{"formula": "the aqueous cleavage of the Si-Ge bond of Si(OH)F2-GeH3 (a cluster model of SiGe) by F⁻", "case": "3 further explicit waters, etchant at 1 mol/L, associative path", "xc": "ωB97M-V/SMD//B3LYP-D4", "remark": "this method missed its lab check", "relative electronic energy of intermediate 3 (bond cleaved, new group bound to the central atom) vs. separated reactants [kJ/mol]": -24.6, "ΔEel(TS4, H transfer) vs. separated reactants [kJ/mol]": -19.0, "electronic energy of the post-reactive complex measured from the reactants at infinite separation [kJ/mol]": -177.4}